Simulation summary

K3NO3 in I4cm, No. 108, O-site Cl (6-fold site), 1 in 12 / DFT-PBEsol / net spin moment of the cell: 1 μB / largest spin moment on one atom: 0.111 μB
Ge5Si8Sn in Cm, No. 8, neutral Ge vacancy (next to 1 Ge, 1 Si and 2 Sn), 42-atom cell / r2SCAN+rVV10 (remark: doubtful: the moment doesn't fit the electron count, so bands are partly filled on this k-mesh) / net spin moment of the cell: 1.167 μB / largest spin moment on one atom: 0.196 μB
BaSn2F5I in Pmma, neutral Ba vacancy, 36-atom cell / AM05 (remark: doubtful: the moment doesn't fit the electron count, so bands are partly filled on this k-mesh) / net spin moment of the cell: 1.021 μB / largest spin moment on one atom: 0.197 μB
FrYPo2 in P63/mmc, I substituting for Po, 6.25% I / DFT-HSE06 (remark: doubtful) / net spin moment of the cell: 0.500 μB / largest spin moment on one atom: 0.048 μB
B5H3O11Sr2 in C2, No. 5, neutral native B interstitial, 42-atom cell / DFT-r2SCAN / net spin moment of the cell: 1 μB / largest spin moment on one atom: 0.179 μB
CuMg5O6 in C2/m, No. 12, Cu-site Au, 1 in 4 / DFT-HSE06 (remark: doubtful: a missing or small moment may come from starting with too little spin, or none) / net spin moment of the cell: 2 μB
Ag2Cr2O7 in P-1, Pb substituting for Ag (5-fold site), 1 in 8 / SOGGA11 / net spin moment of the cell: 1 μB / largest spin moment on one atom: 0.638 μB
Mo3Se6Te2W in Cm, No. 8, Se-site Bi (site 1 of 3), 1 in 12 / optB88-vdW (remark: doubtful) / net spin moment of the cell: 0.341 μB / largest spin moment on one atom: 0.061 μB
Cu2MnZrS4 in Fmm2, Ga substituting for Mn, 1 in 4 / DFT-PBEsol (remark: doubtful: the moment doesn't fit the electron count, so bands are partly filled on this k-mesh) / net spin moment of the cell: 4.665 μB / largest spin moment on one atom: 3.883 μB
KLi2As in R-3m, S substituting for As, 1 in 16 / DFT-PBEsol (remark: doubtful) / net spin moment of the cell: 0.001 μB / largest spin moment on one atom: 0.000 μB
In5GaSe3S3 in P3m1, Pb substituting for Ga, 1 in 4 / r2SCAN+rVV10 (remark: doubtful: the moment doesn't fit the electron count, so bands are partly filled on this k-mesh) / net spin moment of the cell: 0.559 μB / largest spin moment on one atom: 0.067 μB
HfS3 (hafnium trisulfide) in P2_1/m, No. 11, Hf-site Ga, 1 in 8 / r2SCAN+rVV10 / net spin moment of the cell: 1 μB / largest spin moment on one atom: 0.142 μB
InO6Sc3 in Cm, No. 8, Sc-site Zn (site 1 of 3), 16.7% Zn / TPSS / net spin moment of the cell: 1 μB / largest spin moment on one atom: 0.198 μB
monoclinic wolframite scandium niobate, Nb-site Ba, 1 in 4 / DFT-r2SCAN / net spin moment of the cell: 3 μB / largest spin moment on one atom: 0.511 μB
HfS6TiZr, S-site Cl (next to 2 Hf and 1 Zr) in a sheet, 5.56% Cl / DFT-r2SCAN / net spin moment of the cell: 1 μB / largest spin moment on one atom: 0.248 μB
Ge3O8Ti in P2/m, No. 10, neutral Ge vacancy (site 2 of 2), 48-atom cell / r2SCAN+rVV10 / net spin moment of the cell: 4 μB / largest spin moment on one atom: 0.676 μB
CdCN2 (cadmium cyanamide) in R-3m, No. 166, Cd-site Ir, 1 in 8 / DFT (LDA) (remark: doubtful) / net spin moment of the cell: 0.182 μB / largest spin moment on one atom: 0.041 μB
Cl2H2MoO3 in Pmn2_1, No. 31, Mo-site Ta, 1 in 4 / TASK / net spin moment of the cell: 1.001 μB / largest spin moment on one atom: 0.698 μB
CaCl3In in Cmcm, No. 63, neutral Cl vacancy (site 2 of 2), 30-atom cell / rVV10 / net spin moment of the cell: 1 μB / largest spin moment on one atom: 0.121 μB
Na2GeO3 in Cm, neutral Na vacancy, 36-atom cell / DFT-r2SCAN (remark: doubtful) / net spin moment of the cell: 1 μB
CaHfV2O8 in I-4m2, neutral O vacancy (site 1 of 2), 36-atom cell / DFT-r2SCAN / net spin moment of the cell: 2 μB / largest spin moment on one atom: 1.601 μB
Ge2Li4N6Sr3 in C2/m, No. 12, neutral Ge vacancy, 45-atom cell / DSH / net spin moment of the cell: 4 μB
AuInZr in F-43m, No. 216, In-site Cd, 1 in 8 / r2SCAN+rVV10 (remark: doubtful: the moment doesn't fit the electron count, so bands are partly filled on this k-mesh) / net spin moment of the cell: 0.631 μB / largest spin moment on one atom: 0.082 μB
Ba3O7Sn2 in I4/mmm, No. 139, Sn-site In, 1 in 4 / DFT-PBEsol / net spin moment of the cell: 1 μB / largest spin moment on one atom: 0.137 μB